HSE06 on r²SCAN geometries predicts that an O atom (bonded to 1 In, 1 Ga and 1 Zn; 2.50 Å from the defect) at an O vacancy holding two H (charge +2; as one H on metal and a hydroxyl; the missing O was bonded to 1 In, 1 Ga and 1 Zn; nearest metals Zn at 1.9 Å, Ga at 2.0 Å, In at 2.5 Å, Ga at 2.7 Å and Ga at 3.1 Å) in amorphous InGaZnO4 (remark: such values missed their lab check; a learned potential made the glass) has an electric quadrupole coupling constant C_Q of the O-17 nucleus of 5.44 MHz.